Computed values

* Ga4PSb3 in P-43m, cubic: PET-OMat-S (machine-learned potential) Vickers hardness (empirical estimate) 4.652 GPa, longitudinal speed of sound in a polycrystal 4.229 km/s, transverse speed of sound in a polycrystal 2.462 km/s, elastic Debye temperature 269.2 K
* GaAl3SbPAs2 in Amm2, orthorhombic: PBEsol Vickers hardness (empirical estimate) 5.787 GPa, longitudinal speed of sound in a polycrystal 5.489 km/s, transverse speed of sound in a polycrystal 3.101 km/s, elastic Debye temperature 358.0 K
* In2Al3GaAs4Sb2 in P1, triclinic: PBEsol (remark: doubtful: it relaxed to a cell whose proportions differ from the given one's by over 8%) Vickers hardness (empirical estimate) 4.798 GPa, longitudinal speed of sound in a polycrystal 4.594 km/s, transverse speed of sound in a polycrystal 2.562 km/s, elastic Debye temperature 285.2 K
* Al3GaSb4 in P-43m: PBEsol Vickers hardness (empirical estimate) 4.432 GPa, longitudinal speed of sound in a polycrystal 4.517 km/s, transverse speed of sound in a polycrystal 2.542 km/s, elastic Debye temperature 273.6 K
* GaB3P4 in Amm2, orthorhombic: PBEsol Vickers hardness (empirical estimate) 12.34 GPa, longitudinal speed of sound in a polycrystal 8.434 km/s, transverse speed of sound in a polycrystal 4.987 km/s, elastic Debye temperature 677.9 K
* InAl2GaP2Sb2 in P1: PBEsol Vickers hardness (empirical estimate) 5.135 GPa, longitudinal speed of sound in a polycrystal 4.962 km/s, transverse speed of sound in a polycrystal 2.770 km/s, elastic Debye temperature 312.0 K
* GaSiGe2C3N in Pm, monoclinic: PBEsol Vickers hardness (empirical estimate) 22.10 GPa, longitudinal speed of sound in a polycrystal 8.522 km/s, transverse speed of sound in a polycrystal 5.228 km/s, elastic Debye temperature 764.2 K